Computed values

* rhombohedral Na2GeTeO6 [R3]: PBE magnetization M 0.00 Bohr magnetons per atom
* hexagonal Ag2V3SeS6 [P-62m]: r2SCAN (remark: the magnetic order is undecided) magnetization M 0.00 Bohr magnetons per atom
* GdBi2AuO6 [P2/m]: r2SCAN magnetization M 0.00 Bohr magnetons per atom
* CaIr3Ge2 [Imma]: r2SCAN magnetization M 0.00 Bohr magnetons per atom
* monoclinic NiMn2Cl6 [P2/m]: r²SCAN+U (remark: the magnetic order is undecided) magnetization M 1.11 Bohr magnetons per atom
* tetragonal TiNi6Al [P4/mmm]: r2SCAN (remark: the magnetic order is undecided) magnetization M 0.07 Bohr magnetons per atom
* monoclinic Cs2FeSbS4 [C2]: r²SCAN+rVV10 magnetization M 0.00 Bohr magnetons per atom
* orthorhombic NaCaPt2Cd [Pmmm]: r2SCAN magnetization M 0.00 Bohr magnetons per atom
* monoclinic HgPtS2 [P21/c]: r2SCAN magnetization M 0.00 Bohr magnetons per atom
* Ag(VO)2(PO4)2 [P21/c]: r²SCAN+U (remark: the magnetic order is undecided) magnetization M 0.07 Bohr magnetons per atom
* UReB4 [Cmmm]: r2SCAN magnetization M 0.00 Bohr magnetons per atom
* YNiCu4 [P-6m2]: r2SCAN magnetization M 0.00 Bohr magnetons per atom
* LuYTa2O8 [C2]: PBE0 magnetization M 0.00 Bohr magnetons per atom
* tetragonal CeCdV2O8 [I-4m2]: r2SCAN magnetization M 0.00 Bohr magnetons per atom
* trigonal BiAs2Te3I3 [P31m]: r2SCAN magnetization M 0.00 Bohr magnetons per atom
* CsAlF4 [I41/a]: r²SCAN+rVV10 magnetization M 0.00 Bohr magnetons per atom